Calculated properties

CaCuAs [P63/mmc] by vdW-DF3-opt1 -> atomic volume 19.3 Å³/atom
Ag8Al [I4/mmm] by EAM (force field) -> min. optical phonon freq. at Γ (imag. as negative) 89.45 cm^-1
I2 Na1 O6 Rb1 [Pm, no. 6] by DFT-HSE06 -> computed smallest direct gap 4.133 eV
Zn2SnSiAs4 [I-42m] by DFT-r2SCAN -> atomic volume 23.2 Å³/atom